{"compound": "InGa₂N₂Sb", "space_group": "Imm2", "system": "+2% biaxial strain in the (001) plane", "method": "DFT (PBEsol)", "remark": "doubtful", "strain energy [meV/atom]": 5.832}
{"compound": "Ni₂PdIn₃", "space_group": "Cmmm", "system": "+3% biaxial strain in the (001) plane, other dimensions held", "method": "CHGNet 0.3.0 (machine-learned potential)", "strain energy [meV/atom]": 21.56, "average in-plane stress (tensile positive) [GPa]": 5.524}